{"formula": "TiNiGeSi", "sg": "Pmn2_1, #31", "case": "(100) surface plane, 7.6 Å thick film", "xc": "PBE", "calculated Eg [eV]": 0.00}
{"formula": "LaNiBN", "sg": "P4/nmm, #129", "xc": "PBEsol", "calculated Eg [eV]": 0.00, "experiment": "band gap 0 eV (a metal, no gap)"}
{"formula": "BaSrF4", "sg": "R-3m, #166", "case": "(11-20) surface plane, 8.6 Å thick film", "xc": "HSE06@PBE", "calculated Eg [eV]": 7.47}
{"formula": "LiGaGe", "sg": "P6_3mc, #186", "case": "(11-20) surface plane, 10.5 Å thick film", "xc": "PBEsol", "calculated Eg [eV]": 0.00}
{"formula": "diaspore (HAlO2)", "case": "(010) surface plane, 4.3 Å thick film", "xc": "PBE", "calculated Eg [eV]": 3.88}
{"formula": "CdHgTe2", "case": "slab cut parallel to the (11-20) plane, thickness ≈ 9 Å, indexed as {110} in the underlying cubic cell, S substituted for the outermost Te", "xc": "LAK", "calculated Eg [eV]": 0.90}
{"formula": "WCoAl", "sg": "P3112", "xc": "PBE", "calculated Eg [eV]": 0.00}
{"formula": "tetragonal sodium metaniobate", "sg": "P4/mbm, #127", "xc": "PBE0@PBE", "calculated Eg [eV]": 4.24, "experiment": "NaNbO3 (Pbcm): band gap 3.4 eV (photoconductivity)"}
{"formula": "alpha-Ga2O3", "sg": "R-3c", "case": "(0001) surface, 6.8 Å film", "xc": "HSE06@PBE", "calculated Eg [eV]": 4.52, "experiment": "bulk Ga2O3 (α, corundum, R-3c): band gap 5.1 eV"}
{"formula": "Zn2SeTe", "sg": "P3m1", "xc": "r2SCAN+D4", "calculated Eg [eV]": 0.93, "experiment": "ZnSe0.5Te0.5 (alloy, F-43m): band gap 2.3 eV"}
{"formula": "platinum diarsenide (PtAs2)", "sg": "P-3m1, #164", "case": "(11-20) surface plane, 7.2 Å thick film", "xc": "PBE", "calculated Eg [eV]": 0.00, "experiment": "bulk PtAs2 (Pa-3): band gap 0.5 eV (polycrystal, thermal gap, approximate, sintered sample, resistivity vs temperature)"}
{"formula": "scandium orthoaluminate (ScAlO3)", "sg": "R3c, #161", "xc": "PBE0", "calculated Eg [eV]": 7.53}